DFT results

Crystal, Space group, Method, Result
RbTlPtF6, P312, DFT-r2SCAN, V_zz(Rb) 1.50 ×10²¹ V/m²; Rb-site field-gradient asymmetry parameter 0.00; Rb quadrupolar coupling magnitude 4.83 MHz; highest nuclear quadrupole resonance frequency of rubidium 2.41 MHz; V_zz(Tl) 11.7 ×10²¹ V/m²; Tl-site field-gradient asymmetry parameter 0.00
Co₂PaSc₂, "Immm, #71", DFT-r2SCAN, mean Pa Bader volume 25.7 Å³; mean Sc Bader volume 12.4 Å³; mean Co Bader volume 20.1 Å³